Simulation summary

Crystal & Symmetry & Method & Remark & Result \\
\hline
Al$_2$Na$_2$TeS$_3$ & C2, no. 5 & r2SCAN + SOC & - & spin splitting ΔE$_{VB}$ 120 meV; α (VB spin splitting) 0.41 eV Å; magnitude of the conduction-band spin splitting 0.00 meV \\
CuAs2F8 & C2/m & r2SCAN+rVV10 shifted to the HSE06 gap & - & direct optical absorption onset E$_{onset}$ at 1 μm⁻¹ 4.54 eV; calculated absorption onset energy minus bandgap 0.21 eV; direct optical absorption onset E$_{onset}$ at 10 μm⁻¹ 4.58 eV; α at 589 nm (direct transitions only) 0.00 per μm; photovoltaic efficiency limit of a 0.5 μm film from direct optical transitions 0.0 % \\
AuCuF$_5$ & C2/c, no. 15 & r2SCAN+rVV10 & elastically unstable & 11 component of the elastic stiffness tensor in Voigt notation 39.2 GPa; 12 component of the elastic stiffness tensor in Voigt notation 18.2 GPa; 13 component of the elastic stiffness tensor in Voigt notation 35.7 GPa; 22 component of the elastic stiffness tensor in Voigt notation 44.3 GPa; 23 component of the elastic stiffness tensor in Voigt notation 40.4 GPa; 33 component of the elastic stiffness tensor in Voigt notation 104 GPa \\
Ta5SnB2 & I4/mcm & r2SCAN & - & intensity reflection coefficient at 450 nm 46 %; intensity reflection coefficient at 550 nm 50 %; intensity reflection coefficient at 633 nm 54 %; intensity reflection coefficient at 650 nm 55 % \\
Bi$_2$OF$_4$ & C2/c, no. 15 & r2SCAN shifted to the HSE06 gap & - & direct optical absorption onset E$_{onset}$ at 1 μm⁻¹ 5.84 eV; calculated absorption onset energy minus bandgap 0.14 eV; direct optical absorption onset E$_{onset}$ at 10 μm⁻¹ 6.18 eV; α at 589 nm (direct transitions only) 0.00 per μm; photovoltaic efficiency limit of a 0.5 μm film from direct optical transitions 0.0 % \\
PtCa$_2$Ge$_3$ & Cm, no. 8 & r2SCAN & - & platinum 5d occupation number per atom 9.2; DOS-weighted average of E − E$_F$ over occupied Pt 5d states -3.66 eV; germanium 4s occupation number per atom 1.6; DOS-weighted average of E − E$_F$ over occupied Ge 4s states -8.84 eV; germanium 4p occupation number per atom 3.1; DOS-weighted average of E − E$_F$ over occupied Ge 4p states -3.39 eV \\
CrLiP$_2$Se$_6$ & C2, no. 5 & r2SCAN+rVV10 & - & site-averaged Cr spin moment (incl. induced contributions) 3 μ_B \\
Ti2V4Au3C3 & C2/c & r2SCAN & - & formation energy per atom -0.6 eV per atom \\
Ca8In2Al & Immm & r2SCAN & - & (ρλ)_max (worst transport axis) 89.8 ×10⁻¹⁶ Ω m²; transport spin polarization P$_t$ 20 % \\
Sn$_2$Cu$_2$Ba & I4/mmm, no. 139 & r2SCAN & - & absorption cross section per particle volume (C$_{abs}$/V) for a small sphere immersed in water, 400 to 700 nm 19 μm²/μm³; absorption cross section per particle volume (C$_{abs}$/V) for a small sphere immersed in water, 700 to 1350 nm 9.5 μm²/μm³ \\
AuPt$_4$Sr$_2$Ge$_3$ & P$\bar{4}$m2, no. 115 & r2SCAN & - & electric field gradient V$_{zz}$ at Sr 1.43 ×10²¹ V/m²; Sr quadrupolar asymmetry parameter η$_Q$ 0.08; absolute value of eQV_zz/h at the strontium nucleus 10.5 MHz; frequency of the uppermost Sr NQR line 1.75 MHz \\
BiCu3Ni4O12 & Im-3 & r2SCAN+U & - & first-neighbor distance r(Cu–O) 1.85 Å; first-neighbor distance r(Ni–O) 1.95 Å; first-neighbor distance r(Bi–O) 2.58 Å \\